First-principles data

Calculations on the band of the bend of GeH bonded to three Si (2 modes per cell) at the reacting site before the step Cl* + H* → HCl(g) (at two bonded surface atoms (Si-Cl and Ge-H)) on H-terminated Si(110) (apart from the reaction site) (cell area 1.3 nm²) with GGA-PBEsol (remark: not checked against measurements; rough, from few k-points) yield an absolute IR intensity A per cell (E ∥ surface, both directions summed) of 390 km/mol.

With r2SCAN+rVV10, we obtain for the band of the torsion of OH bonded to Si (mixed with the bend of OH bonded to Si; the higher in wavenumber of 2 such; one mode per cell) at the reacting site after the step O-SiHCl2* + H2O → O-SiHCl(OH)* + HCl (earlier: SiHCl3 binds at O-H and loses Cl as HCl) on a-SiO$_2$ surface at a coverage of 4.1 OH/nm² (cell area 1.5 nm²) (remark: not checked against measurements; one small patch, and a learned potential made the glass; the product may have lower forms) an IR intensity per cell with the field normal to the surface of 36 km/mol.

Calculations on the band of the symmetric N-H stretch of weakly hydrogen-bonded NH2 bonded to Si (3 modes per cell) at the reacting site before the step N-H* + Si(nPr)Cl3 → N-Si(nPr)Cl2* + HCl on β-Si$_3$N$_4$(0001) with surface densities of 6.0 nm⁻² for NH$_2$ and 6.0 nm⁻² for NH (cell area 1.5 nm²) with GGA-PBEsol (remark: not checked against measurements) yield an IR intensity per cell with the field normal to the surface of 6.2 km/mol.

Calculations on the band of the bend of OH bonded to two Hf (the 3rd highest in wavenumber of 4 such; one mode per cell) at the reacting site after the step O-H* + Hf(OMe)4 → O-Hf(OMe)3* + MeOH on (-111) facet of monoclinic HfO$_2$ hydroxylated to 2.3 terminal and 2.3 bridging OH sites per nm² (cell area 1.3 nm²) with r2SCAN+rVV10 (remark: not checked against measurements; the product may have lower forms) yield an IR intensity per cell with the field normal to the surface of 18 km/mol.